Task: estimate the r²SCAN+rVV10 result for rutile TiO2 with 1 Ti replaced by Sr and 2 by Ta in a supercell of 16 formula units (most stable ordering identified (P1), optimized at zero stress, undistorted rutile axes labeled so that a ≤ b) (remark: not checked against measurements; the rutile cell can't hold a distortion that may lower it).
Answer: a-axis length 4.646 Å, lattice parameter b 4.649 Å, cell length c 3.025 Å, V_cell/Z 32.66 Å³ and maximum angular distortion of the unit cell from 90° 0.6 deg

Task: estimate the DD-RSH-CAM result for a substitutional bismuth impurity at the selenium site (BiSe) in cristobalite-like GeSe2 (I-42d, #122) (remark: this method missed its lab check on levels).
Answer: emission linewidth at room temperature for hole capture by the -1 charge state 0.26 eV

Q: What does B2GP-PLYP-D3(BJ)//ωB97X-D3(BJ) give for the gas-phase dissociative ionization e⁻ + Co(tBu-dad)2 → Co(tBu-dad)⁺ + tBu-dad + 2 e⁻ (tBu-dad: 1,4-di-tert-butyl-1,4-diazabutadiene) (remark: not checked against measurements)?
A: The minimum energy thermochemically required for the reaction at 0 K is 8.20 eV.

Task: estimate the rev-vdW-DF2 result for cyclo[CH(SiCl)CHCHCHCH] adsorbed on Sc/Si-terminated ScSi(010) (axes c < a < b) (remark: some starts fell apart, so it may be short-lived).
Answer: d_min(C–Sc), adsorbate C to surface Sc 2.58 Å and d_min(H–Sc), adsorbate H to surface Sc 2.23 Å

Q: What does rev-vdW-DF2 give for Ir_Si defect 4.6 Å beneath the Si/Ti-terminated (131) surface of C54 TiSi2 (axes chosen so that a < b < c) (remark: this method missed its lab check on pure metals)?
A: The ΔE_sub (Ir from Ir(s), Si to Si(s)) is 1.00 eV.

Q: What does r²SCAN give for an O atom (bonded to 2 In and 1 Ga; 3.29 Å from the defect) at interstitial H (charge +1; as a hydroxyl; nearest metals In at 2.6 Å, In at 2.7 Å, Ga at 2.7 Å, In at 2.8 Å and In at 3.0 Å) in amorphous InGaZnO_x (In/Ga/Zn molar ratio 2/1/2) (remark: not checked against measurements; a learned potential made the glass; without the cell's charged background, about 0.2 eV higher per unit of positive charge; with the core hole its sign may differ)?
A: The initial-state O 1s core-level binding energy shift relative to the O average in the defect-free film is -0.11 eV and the initial-state O 1s core-level binding energy shift relative to the same atom in the defect-free structure is 0.14 eV.

Q: What does r²SCAN+rVV10//rev-vdW-DF2 give for SiH3Cl* → SiH2Cl* + H* on NiSi(111) (Ni/Si-terminated) with 1.9 nm⁻² of preadsorbed N,N'-dimethylacetamidinate (1.54 nm² cell, Me-amd: N,N'-dimethylacetamidinate) (remark: not checked against measurements; an adsorbed state may be short-lived; the layer rearranges into a higher form than its reference, and a lower one may exist; the search may have missed a lower arrangement of the layer)?
A: The reaction energy for separately adsorbed reactants and products is -1.19 eV.

Task: estimate the r²SCAN on HSE06 geometries result for a substitutional titanium impurity at the magnesium site adjacent to a magnesium monovacancy (TiMg–VMg) in MgO (Fm-3m, #225) (charge -1, spin 1/2, about Cs symmetry, nucleus: O with 1 Ti at 2.10 Å and 5 Mg at 2.11 to 2.12 Å, 2.1 Å from the atom with the most spin, mean of 2 alike).
Answer: e²qQ/h for ¹⁷O 0.82 MHz and atomic spin population (Voronoi partitioning) 0.029 electrons

Q: What does HSE06 give for interstitial O in a stack of amorphous HfO2 between Ru(0001) electrodes (3.0 Å from the electrode's outer plane at interface 1, 10.5×10¹³ per cm²) (remark: one site in one model; includes another atom's leaving its site; run without spin)?
A: The Bader charge transfer from defect to electrode, in electrons gained by the electrode is -0.94, the d_min of the O atom (bond to Hf) is 1.910 Å and the qB(O), the net Bader charge is -1.27 e.

Task: estimate the r²SCAN+rVV10 result for the reaction O-H* + SiMe2(OMe)2 → O-SiMe2(OMe)* + MeOH (first ligand exchange) on hydroxylated α-Al2O3(0001), with 15.3 bridging OH per nm² (1.37 nm² cell).
Answer: new Si-O bond length in the product 1.62 Å

Q: What does LAK on r²SCAN geometries give for an O atom (bonded to 2 In and 2 Ga at 1.84 to 2.48 Å) in amorphous InGaZnO_x (In/Ga/Zn molar ratio 4/1/1) (defect-free quenched configuration #7) (remark: such values missed their lab check; a learned potential made the glass)?
A: The ¹⁷O NMR quadrupolar coupling parameter C_Q is -3.64 MHz.

Task: estimate the rev-vdW-DF2 result for CCHCHCHCCHCHC(ads) → CCHCHCCCHCHC(ads) + H(ads) on the Pt(111) surface (remark: this method missed its lab check).
Answer: barrier height from the adsorbed reactant to the transition state 0.72 eV

Q: What does PBE0-D3(BJ)/SMD//B3LYP-D4 give for the aqueous oxidation of the Ge-Ge bond of GeH-Ge at a corner of a ten-atom cage cut from germanium and capped with H, as on a (111) face (a cluster model of germanium) by HO2⁻ (3 more waters included explicitly, 1 mol dm⁻³ etchant, oxidation proceeds stepwise) (remark: this method missed its lab check)?
A: The complexation free energy at 25 °C (reactant complex minus separated reactants) is 17.5 kJ/mol, the free energy ΔG_int at 25 °C of the reaction intermediate prior to bond scission relative to the free reactants is 101.1 kJ/mol, the G(TS2) − G(separated reactants) for Ge–O bond making, Ge–Ge and O–O bond breaking and H transfer at 25 °C is 108.7 kJ/mol and the G_rel of the product complex (25 °C, reference: infinitely separated reactants) is -278.9 kJ/mol.

Q: What does RPBE on r²SCAN geometries give for potassium impurity atoms dissolved in Mo (Im-3m, #229) (remark: the same calculation in r2SCAN missed its lab check on differences between solutes)?
A: The activation energy for vacancy-mediated diffusion at equilibrium, referenced to the most stable site is 3.51 eV.

Q: What does GGA-PBEsol give for the band of the skeletal bend at Si bonded to four O (mixed with the skeletal bend at O bonded to C and Si; rock of CH3 bonded to C; the higher in wavenumber of 2 such; one mode per cell) at the reacting site after the step O-H* + Si(OEt)4 → O-Si(OEt)3* + EtOH on amorphous InGaZnO4 with 6.9 OH/nm² (1.2 nm² surface cell) (remark: not checked against measurements; one small patch, and a learned potential made the glass; the product may have lower forms; rough, from few k-points)?
A: The total in-plane IR intensity per cell (both components added) is 52 km/mol.

Q: What does LAK on r²SCAN geometries give for an O atom (neighbours Ga at 1.80 Å (which has 4 O), Ga at 1.86 Å (5 O), In at 2.14 Å (4 O); 3.3 Å from the defect) at an O vacancy with one H 2.8 Å away (charge 0; as H on metal; the missing O was bonded to 1 In and 2 Ga; the metals nearest to the vacant site are Ga at 2.1 Å, In at 2.2 Å, Ga at 2.6 Å, In at 2.8 Å and Ga at 3.2 Å) in amorphous In-Ga-O with In:Ga = 1:5 (remark: not checked against measurements; a learned potential made the glass; this form is never the stable one in HSE06)?
A: The oxygen-17 isotropic hyperfine coupling (HFC) is -110 MHz, the ¹⁷O hyperfine tensor eigenvalue closest to zero is -96.0 MHz, the ¹⁷O HFC tensor principal value of intermediate magnitude is -97.0 MHz and the largest-magnitude principal value of the ¹⁷O hyperfine tensor is -135 MHz.

Q: What does r²SCAN with semicore states give for an O atom (bonded to 2 Ga and 1 Zn at 1.85 to 1.95 Å) in amorphous Ga-Zn-O with Ga:Zn = 2:1 (defect-free quenched configuration #4) (remark: such values missed their lab check; a learned potential made the glass)?
A: The ¹⁷O NMR quadrupolar coupling parameter C_Q is 5.87 MHz.

Task: estimate the r²SCAN result for ZnS (F-43m, #216) (tensile axis ∥ [111], all other σij = 0).
Answer: lateral strain normal to both the tensile axis and [1-10] at 1% elongation -0.2 %, lateral strain normal to both the tensile axis and [1-10] at 2.5% elongation -0.6 %, lateral strain normal to both the tensile axis and [1-10] at 5% elongation -1.1 %, lateral strain normal to both the tensile axis and [1-10] at 7.5% elongation -1.5 %, lateral strain normal to both the tensile axis and [1-10] at 10% elongation -1.8 % and lateral strain normal to both the tensile axis and [1-10] at 12.5% elongation -2.0 %

Q: What does RPA on r²SCAN's orbitals give for an added Ag atom in a-SiCN:H (H content 21 at.%) (q = +1 e, averaged over the simulation cells) (remark: not checked against measurements; the glass is a bond-switching model; the guest binds to a flaw of the glass in some cells; from 1 of 2 cells)?
A: The correction to the r2SCAN migration barrier, 10 Å from the minimum-energy site is 0.13 eV.

Task: estimate the ωB97M-V//ωB97X-D3(BJ) result for gaseous Mn(CO)(SMe2) (name: carbonyl(dimethyl sulfide)manganese) (remark: not checked against measurements; spin-contaminated).
Answer: adiabatic ionization potential 5.05 eV

Task: estimate the dielectric-dependent r²SCAN hybrid on r²SCAN geometries result for Y_Ga at a c-type screw threading dislocation in GaN (P63mc, #186) (b = [0001], line direction [0001], lowest-energy core found, one defect every 10.4 Å along the line) (remark: the same calculation in r2SCAN missed its lab check in Si).
Answer: defect–dislocation binding energy for q = 0, positive for attraction 1.61 eV

Q: What does r²SCAN+rVV10 give for atomic N adsorbed on bare tetragonal W2N(001), of the β-Mo2N type (adsorbate surface density 0.68 × 10¹⁸ m⁻²) (remark: the surface is metastable, as it has a lower form)?
A: The E_def(surface) is 0.63 eV, the interaction energy of the deformed adsorbate and surface is -6.49 eV, the nonlocal dispersion component of E_ads is -0.12 eV, the ΔZPE_ads is 0.08 eV and the maximum adsorbate vibrational wavenumber (harmonic approximation) is 555 cm⁻¹.

Task: estimate the rev-vdW-DF2//r²SCAN+rVV10 result for the etch step *RuF3 + *F → RuF4(g) (the Ru is an adatom, and takes F from the terrace) on Ru(10-10) at a terrace loading of 1.1 F/nm² (0.92 nm² supercell) (remark: not checked against measurements; a higher saddle may lie on the way; its electronic state is in doubt; r2SCAN+rVV10's magnetism here may be an artefact; the initial surface has a lower form).
Answer: forward activation energy 0.07 eV

Task: estimate the HSE06 result for Ag on Ga's site in beta-Ga2O3 (C2/m) (charge -1, spin 1/2, on the Ga site with 6 O at a mean 2.00 Å, about C1 symmetry, nucleus: O with 3 Ga at 1.85 to 2.07 Å and 1 Ag at 2.14 Å, 2.14 Å from the atom with the most spin).
Answer: site-projected net spin of p character (PAW sphere) 0.108 electrons